Calculated properties

Task: estimate the ωB97M-V/SMD//B3LYP-D4 result for the aqueous cleavage of the Si-O bond of Si(OH)3-OH by HF2⁻ (3 further explicit waters, etchant at 1 mol/L, associative path) (remark: this method missed its lab check).
Answer: Gibbs energy of the reactant complex relative to the separated reactants (25 °C) 4.4 kJ/mol, Gibbs energy of the first transition state relative to the separated reactants (Si-F forms and H transfer, 25 °C) 49.1 kJ/mol, Gibbs energy of the first intermediate relative to the separated reactants (adduct, 25 °C) 26.8 kJ/mol, Gibbs energy of the second transition state relative to the separated reactants (2 H transfers, 25 °C) 37.7 kJ/mol, Gibbs energy of the second intermediate relative to the separated reactants (adduct, 25 °C) 25.6 kJ/mol and Gibbs energy of the third transition state relative to the separated reactants (Si-O breaks, 25 °C) 27.5 kJ/mol

Task: estimate the PBEsol on rescaled r2SCAN geometries result for an isolated [100] nanowire with a diameter of 0.43 nm, made of cobalt silicide CoSi (space group P2_13, No. 198) (6 atoms per repeat, as Co3Si3, 300 K, current along the wire) (remark: not checked against measurements; partly reconstructed from the ideal cut; functionals differ widely on its moments).
Answer: ballistic conductance 1.78 G₀, ballistic conductance per cross-sectional area 0.956 ×10¹⁵ S/m², ratio to the bulk's ballistic conductance per area 12.6, ratio to the bulk's conductivity (at the same constant relaxation time) 25.0 and share of the ballistic conductance in the majority spin channel 57 %

Q: What does r2SCAN meta-GGA give for a Ga atom (neighbours O at 1.81, 1.84 and 1.88 Å; nearest metal Zn at 2.93 Å; 1.62 Å from the defect) with the most spin in its sphere at an O vacancy (charge +1; the missing O was bonded to 1 In, 1 Ga and 2 Zn; nearest metals Ga at 1.6 Å, Zn at 1.8 Å, In at 2.6 Å, Zn at 2.8 Å and Ga at 3.4 Å) in amorphous In-Ga-Zn oxide (In:Ga:Zn = 1:3:2) (remark: not checked against measurements; a learned potential made the glass; this method's Ga and In couplings were 30 to 70% too small in two measured radicals; the isotropic part lacks core polarization; this form is never the stable one in HSE06)?
A: The isotropic ⁶⁹Ga hyperfine coupling is 2081 MHz, the principal ⁶⁹Ga hyperfine value (smallest in size) is 2007 MHz, the principal ⁶⁹Ga hyperfine value (middle in size) is 2010 MHz and the principal ⁶⁹Ga hyperfine value (largest in size) is 2225 MHz.

Task: estimate the RPBE//rev-vdW-DF2 result for SiH2I2* dissociation to SiHI2* + H* over Si-precovered, Si-terminated CoSi2(111) (16.1 adatoms/nm²) (1.12 nm² cell) (remark: the reactant is unbound in this method, so this means little).
Answer: activation barrier from the adsorbed reactant 0.59 eV

Task: estimate the transition-state theory on r2SCAN+rVV10 result for tetrakis(tert-butoxo)hafnium adsorbed on a full inhibitor layer of acetic acid (bound by AcOH + OH* → C2H3O2* + H2O; 3.4 per nm²), less one molecule per cell, on non-crystalline SiO2 with 4.1 surface OH groups per square nanometer (1.45 nm² cell, gas at 10 Pa) (remark: not checked against measurements; one patch of a glass that a learned potential made; the slab has a lower form; with estimated vibrations).
Answer: log10 of the equilibrium fractional coverage by the intact molecule, ignoring reactions (250 °C) -8.6

Task: estimate the PBE0-D3(BJ) on r2SCAN+rVV10 geometries result for the reaction Si-H + HBr → Si-Br + H2 of one molecule with one Si-H bond in hydrogenated amorphous silicon carbonitride (SiCN:H) with 39% H (modelled as Si36N22C28H54) (at one 1.49 Å bond picked as typical, with the attacked Si bonded to 2 H and 2 C, and the leaving H to 1 Si) (remark: barely checked against measurements; the glass is a bond-switching model; probably about 0.2 eV too low, to judge by coupled cluster on molecules).
Answer: transition-state energy (relative to the free gas and the empty glass) 0.95 eV and activation barrier (from the molecule's lowest state beside the bond) 1.39 eV

Q: What does r2SCAN with HSE06 band edges give for Ni on Ti's site in cubic SrTiO3 (space group Pm-3m) (remark: such peaks were too low in GaN; this method missed its lab check on levels)?
A: The emission peak if radiative (electron capture at charge 0) is 0.91 eV.

Task: estimate the r2SCAN+rVV10 result for polar Pca2₁ ZrO2 containing Sm on 12.5% of cation sites together with compensating O-site vacancies on 3.12% of O sites (stress-free, one quasi-random Zr28Sm4O62 cell) (remark: a more distorted form of the stress-free polar phase is lower).
Answer: density 6.133 g/cm³ and effective polar phonon frequency 274 cm-1

Q: What does rev-vdW-DF2 give for AlH3(N(CH3)3) adsorbed on Cu(111) (remark: this method missed its lab check)?
A: The adsorption energy (negative if bound) is -1.56 eV and the formation energy (against Al(s), CH4(g), NH3(g) and H2(g)) is 1.05 eV.

Q: What does r2SCAN+rVV10//rev-vdW-DF2 give for a (101) slab of Al-Ti compound Al3Ti (space group I4/mmm, No. 139) (outer planes as cut: Al/Al/Al/Ti at depths of 0.0/0.9/1.8/2.6 Å, axes: 3.8 × 3.8 × 8.6 Å) (remark: not checked against measurements)?
A: The surface energy (at mid-range chemical potentials) is 2.0 J/m2.

Q: What does r2SCAN on r2SCAN+rVV10 geometries give for a surface W atom (bonded to 2 H and 10 W, and to C and Hf of the adsorbate; 0.1 Å above the adsorbate-free surface's top heavy atom) beside reacted HfCp2Cl2 (split into C10H9ClHf (on W), H (on W) and Cl (on W)) on clean (110) surface of tungsten (coverage 0.88 per nm²) (remark: other products may be lower)?
A: The Bader charge of W (ground state) is 0.14 e and the Bader charge of W (with the core hole, counting its charge) is -0.43 e.

Task: estimate the rev-vdW-DF2 result for the SiF2I* → SiFI* + F* step on the Ni-terminated δ-Ni2Si(100) slab (axes b < a < c).
Answer: Si-F distance in the transition state (breaking bond) 2.47 Å, magnitude of the transition state's imaginary frequency (rigid slab) 88 cm-1, net Bader charge on the adsorbate in the transition state -0.52 e and zero-point correction to the forward barrier -0.03 eV

Q: What does non-spin-polarized r2SCAN+rVV10//rev-vdW-DF2 in VASP give for the reaction Ti(NH2)Cl4* → Ti(NH2)Cl3* + Cl* on TiN(100) (remark: the same calculation in rev-vdW-DF2 missed its lab check; these minima needn't be the lowest)?
A: The forward barrier from the local minimum just before the transition state is 0.764 eV and the reverse barrier from the local minimum just after the transition state is 1.297 eV.

Task: estimate the HSE06 on r2SCAN+rVV10 geometries result for Hf0.5Zr0.5O2 + 6.25 at.% Al (cation basis), orthorhombic Pbca, antipolar, with 1.56% of O sites empty to balance the dopant charge (clamped to the polar phase's (001) plane at +3% biaxial strain, in its own lowest orientation, one quasi-random Hf15Zr15Al2O63 cell) (remark: not checked against measurements).
Answer: calculated band gap (counting any defect levels) 5.2 eV

Q: What does r2SCAN on HSE06 geometries give for a Fe dopant on a Hf site (Fe_Hf) in monoclinic HfO2 (charge -2, spin 2, about C1 symmetry, nucleus: O with 3 Hf at 2.09 to 2.15 Å, 2.45 Å from the atom with the most spin) (remark: in a test radical the isotropic part was over 25% off the all-electron value)?
A: The isotropic ¹⁷O hyperfine coupling a is -5.82 MHz and the axial ¹⁷O hyperfine coupling b (A∥ = a + 2b) is -1.52 MHz.

Q: What does r2SCAN on HSE06 geometries give for interstitial vanadium (V, which isn't a vacancy) in diamond cubic Si (space group Fd-3m) (charge +2, spin 3/2, about Td symmetry, nucleus: Si with 4 Si at 2.35 to 2.36 Å, 6.09 Å from the atom with the most spin, mean of 24 alike) (remark: the isotropic part lacks core polarization)?
A: The isotropic ²⁹Si hyperfine coupling a is -0.92 MHz and the axial ²⁹Si hyperfine coupling b (A∥ = a + 2b) is -0.17 MHz.